First-principles data

compound; symmetry; case; method; remark; density of states within about 0.4 eV of the Fermi energy [states/eV per atom]
Zr6VTe2; P-62m; Br substituting for Te, 25% Br-doped; PBEsol; -; 0.917
Sc8Si; I4/mmm; -; HSE06; -; 1.195
Sn2S3Te; P1; neutral S vacancy (site 2 of 6), 24-atom cell; r2SCAN+D3(BJ); -; 0.147
Ni6InSn; P-6m2; Pd substituting for Ni (site 2 of 2), 1 in every 18 substituted; r2SCAN; -; 1.036
Sc4AgZnGa2; R-3m; neutral Sc-on-Ga antisite defect, 32-atom simulation cell; r2SCAN; -; 0.848
Zr2TiIr2RhIn3; Amm2; -; HSE06; doubtful: the average over energy may be far from the value at the Fermi level itself, and can even change the other way; 0.251
RuRh2NiAl4; Amm2; -; vdW-DF-cx; -; 0.308
L12 TaRh3; -; Zr substituting for Ta, 1 in every 8 substituted; vdW-DF3-opt2; -; 0.655